{"formula": "amorphous multicomponent oxide with In, Ga and Zn cations in a mole ratio of 3:2:1", "case": "Ga atom (bonded to 5 O at 1.83 to 2.16 Å), defect-free, quenched sample 1", "xc": "LAK on r²SCAN geometries", "remark": "such values missed their lab check; a learned potential made the glass; the sign means little, as η is near 1", "NQCC C_Q for Ga-71 [MHz]": 17.3}
{"formula": "Ni (nickel)", "sg": "Fm3̄m, No. 225", "case": "cadmium as a solute on the (111) face, unreconstructed, with the A step (close-packed, with a square microfacet), on the vicinal (557) surface with terraces 12.0 Å wide, one Cd per 7.3 Å of step, with Cd in place of a top-layer Ni atom at the step's foot", "xc": "RPBE on rescaled PBEsol geometries", "Cd magnetic moment [μB]": 0.0}
{"formula": "amorphous InGaZnO₄ generated with a cooling rate of 270 K/ps", "case": "Zn atom (bonded to 4 O; 3.01 Å from the defect) at an O vacancy holding one H (charge +1; as H on metal; the missing O was bonded to 1 In and 2 Zn; nearest metals Zn at 1.8 Å, In at 2.2 Å, Zn at 2.3 Å, In at 2.8 Å and Ga at 3.1 Å)", "xc": "HSE06 on r²SCAN geometries", "remark": "such values missed their lab check; a learned potential made the glass; includes a lasting rearrangement of the glass", "⁶⁷Zn quadrupole coupling C_Q (eQV_zz/h) [MHz]": 23.2}
{"formula": "OH-terminated amorphous SiO₂ (4.1 OH nm⁻²)", "case": "reaction [C2H2N3]* + HfCp(NMe2)3 → NMe2* + [C2H2N3]Hf(C5H5)(NMe2)2 (HfCp(NMe2)3 = (cyclopentadienyl)tris(dimethylamido)hafnium) at a full inhibitor layer of 1,2,4-triazole (bound by triazole + OH* → C2H2N3* + H2O; 3.4 per nm²), 1.45 nm² cell", "xc": "r²SCAN+rVV10", "remark": "not checked against measurements; one patch of a glass that a learned potential made; the by-product is still bonded; the slab has a lower form", "energy change on going from the separated reactants to an intermediate that retains the by-product [eV]": -1.10}